Calculated properties

Calculations on the Si_2Ge≡Ge• dangling bond with added O, near the SiO2/relaxed Si0.5Ge0.5(001) interface (at a depth of 0.9 Å in the Si0.5Ge0.5 from interface 1) with DFT (r2SCAN) (remark: one site in one model; a lower structure may be missing; the passivant also bonds to other atoms; its rebonding leaves an atom further out short of a bond; the same calculation in HSE06 missed its lab check) yield a 0/-1 CTL relative to the Si0.5Ge0.5 VBM of 0.55 eV.
With hybrid DFT (HSE06), we obtain for a Si vacancy near the interface of pseudomorphic Si0.5Ge0.5 on Si(001) (7.5 Å into the Si from interface 1, at a site bonded to 4 Si) (remark: one site in one model; this method missed its lab check) a 0/-1 CTL relative to the Si0.5Ge0.5 VBM of 0.23 eV, a conduction band minimum of Si0.5Ge0.5 minus the (0/-1) charge transition level of 0.51 eV, an E_t − E_v (0/-1), Si of 0.74 eV, a (0/-1) charge transition level below the CBM of Si of 0.38 eV, a -1/-2 CTL relative to the Si0.5Ge0.5 VBM of 0.36 eV and a conduction band minimum of Si0.5Ge0.5 minus the (-1/-2) charge transition level of 0.37 eV.